First-principles data

## diamond cubic Si in Fd-3m, Sn on Si's site next to interstitial H, charge 0, spin 1/2, about C3v symmetry, nucleus: Si with 4 Si at 2.35 to 2.36 Å, 3.95 Å from the atom with the most spin, mean of 3 alike
hybrid DFT (HSE06) results
remark: this charge is never the stable one; sensitive to the k-mesh
Voronoi spin population of the atom: 0.024 electrons
s-orbital spin population in the atom's PAW sphere: 0.001 electrons
p-orbital spin population in the atom's PAW sphere: 0.009 electrons
d contribution to the site's PAW-sphere spin magnetisation: 0.001 electrons